β-gallium oxide in C2/m, Ca substitutional on Ga adjacent to a H interstitial (Ca_Ga–Hᵢ), S = 1/2 center of charge +1 and roughly C1 symmetry, on the Ga site coordinated by 6 O at 2.00 Å on average / r2SCAN on HSE06 geometries / integrated spin density summed over all Ca sites: 0.00 electrons / integrated spin density summed over all Ga sites: -0.02 electrons / integrated spin density summed over all H sites: 0.00 electrons / integrated spin density summed over all O sites: 1.02 electrons